We ran PBEsol on the L11 CuNi(10-10) surface (5.7 Å slab) and found that its workfunction is 4.87 eV.